Computed values

## dried non-crystalline SiO2 with strained, surface-exposed Si and free OH at an areal density of 1.4 nm⁻², O atom (in C2F3O2; bonded to C) of reacted CF3COOH (split into C2F3O2 (on Si) and H (on O)), coverage 0.69 per nm²
PBEsol ΔSCF on r2SCAN+rVV10 geometries results
remark: its lab check passed, but had no case like this; one small patch, and a learned potential made the glass; the surface is metastable, as it has a lower form; other products may be lower
O 1s XPS binding energy referred to the vacuum level of the surface before adsorption and calibrated to a single measured peak: 538.81 eV
O 1s BE shift from the substrate signal: 0.63 eV

## reaction Ru(dmbd)(CO)* → Ru(dmbd)* + CO* on Ru(0001), dmbd: 2,3-dimethylbutadiene
RPBE//rev-vdW-DF2 results
remark: this method puts whole depositions too far uphill
reaction energy relative to isolated adsorbed species, without coadsorbate interactions: -0.71 eV

## B1-phase GaN with Er occupying 16.7% of cation sites, stress-free, one quasi-random Ga40Er8N48 cell
LDA results
remark: not checked against measurements
lattice parameter a: 4.362 Å

## β-Si3N4, substitutional Y on the Si site, in its lowest form at each charge
r2SCAN results
remark: not checked against measurements
relaxation volume at charge -1, Fermi level at the top of the valence band: 17.6 Å³
Ω_rel for q = -1 with EF at the conduction-band minimum: 15.3 Å³
biaxial strain coefficient of the formation energy ((001) plane, tensile strain positive) in charge state -1, Fermi energy at the valence-band maximum: -370 meV/%
rate of change of the formation energy with uniaxial-stress tensile strain along [100], q = -1, Fermi energy at the valence band edge, lowest value over orientations: -174 meV/%
max. dE_f/dε over orientations (uniaxial stress ∥ [100], tensile ε > 0, q = -1, EF = E_VBM): -57 meV/%